Calculated properties

the Si(001) surface with 2 added Cl and 1 added O (configuration 295123) was studied in PBEsol, where its energy difference ΔE with respect to the starting configuration equals -0.71 eV.
Within PBEsol, Al2O3: the α-Al2O3(0001) surface with 1 C, 1 F, 1 O and 1 H added, structure 200db0 is found to have an energy difference ΔE with respect to the starting configuration of -1.01 eV.
Within PBEsol, HfO2: polar orthorhombic HfO2 with 1 N, 1 Ti and 1 H added, and 1 Hf and 2 O removed, in charge state +2, structure e2bfd4 is found to have an energy difference ΔE with respect to the starting configuration of -0.80 eV.
ZrO2: monoclinic ZrO2 with 1 N, 1 Ti and 1 H added, and 1 Zr removed, in charge state −2, structure 2e080a was studied in r²SCAN, where its energy difference ΔE with respect to the starting configuration equals -3.21 eV.
Within PBEsol, Ge: germanium with 4 O and 1 Sn added, and 1 Ge removed, structure 43a5a6 is found to have an energy difference ΔE with respect to the starting configuration of -0.02 eV.
MoS2: monolayer MoS2 with 1 C and 1 H added, and 3 S removed, structure 7f2543 was studied in r²SCAN, where its energy difference ΔE with respect to the starting configuration equals -0.38 eV.
Within PBEsol, SiO2: α-quartz with 3 Ge and 1 O added, and 3 Si removed, in charge state −2, structure ba752c is found to have an energy difference ΔE with respect to the starting configuration of -1.23 eV.
InSe: monolayer InSe with 3 S added and 1 Se removed, structure 594dd7 was studied in PBEsol, where its energy difference ΔE with respect to the starting configuration equals 0.01 eV.
Within PBEsol, InAs: the InAs(110) surface with 1 O and 1 Si added, structure f61d92 is found to have an energy difference ΔE with respect to the starting configuration of 1.04 eV.
Cu: the Cu(111) surface with 2 Si and 2 H added, structure 59b7ce was studied in PBEsol, where its energy difference ΔE with respect to the starting configuration equals -1.19 eV.
Within r²SCAN, Ru: the Ru(0001) surface with 3 N and 2 H added, structure 40c61d is found to have an energy difference ΔE with respect to the starting configuration of -0.26 eV.
SiC: 4H-SiC with 2 O and 1 H added, structure f9aa19 was studied in PBEsol, where its energy difference ΔE with respect to the starting configuration equals -3.91 eV.
GaAs: GaAs with 1 B and 2 H added, and 1 Ga removed, in charge state −2, structure 2eb997 was studied in r²SCAN, where its energy difference ΔE with respect to the starting configuration equals -0.51 eV.
Within r²SCAN, GaN: GaN with 1 Mg, 2 O and 1 H added, and 1 N removed, in charge state −2, structure 6de7c2 is found to have an energy difference ΔE with respect to the starting configuration of -1.31 eV.
BN: monolayer hexagonal BN with 3 C added and 1 N removed, structure 0f7be6 was studied in PBEsol, where its energy difference ΔE with respect to the starting configuration equals 0.68 eV.
WS2: monolayer WS2 with 3 W removed, structure 7a314e was studied in r²SCAN, where its energy difference ΔE with respect to the starting configuration equals -1.53 eV.
Within PBEsol, TiN: the TiN(001) surface with 2 Al added and 1 N removed, structure 66048e is found to have an energy difference ΔE with respect to the starting configuration of 3.02 eV.
C: diamond with 1 S, 2 Si and 1 H added, and 3 C removed, in charge state −1, structure d6efe9 was studied in PBEsol, where its energy difference ΔE with respect to the starting configuration equals -3.37 eV.